crystal & case & functional & remark & ²⁷Al isotropic hyperfine coupling constant [MHz] & ²⁷Al anisotropic hyperfine constant b (A∥ = a + 2b) [MHz] \\
\hline
wurtzite AlN & $\mathrm{Ta_{Al}}$, charge +1, spin 1/2, about Cs symmetry, nucleus: Al with 4 N at 1.88 to 1.91 Å, 3.26 Å from the atom with the most spin & r2SCAN on HSE06 geometries & the isotropic part lacks core polarization & 28.4 & 2.28 \\